First-principles data

| Formula | Symmetry | System | Theory | Length of lattice vector a [Å] | Lattice parameter b [Å] | Length of lattice vector c [Å] | Calculated density [g/cm³] | Mean distance to the closest neighbouring atom [Å] | Shortest center-to-vertex distance in the N coordination polyhedron [Å] |
|---|---|---|---|---|---|---|---|---|---|
| monoclinic InSc₅N₆ | P2/m | -1% uniaxial strain parallel to [010] | PBE | 5.588 | 3.190 | 7.887 | 5.003 | 2.246 | 2.222 |